Computed values

Task: estimate the r²SCAN+rVV10 result for the pyroxene-type BiGaO3 (010)/rhombohedral AgScO2 (0001) interface.
Answer: work of separation 1.50 J/m², shortest distance across 2.15 Å and interface dipole 0.35 eV